Computed values

TiSi3C4 (space group Amm2, no. 38) by PBEsol -> GH 113.6 GPa, isotropic Young's modulus in the Voigt–Reuss–Hill (VRH) scheme 287.2 GPa, ν (Hill average) 0.264, polycrystalline longitudinal sound velocity 10.20 km s⁻¹, vt (polycrystal) 5.776 km s⁻¹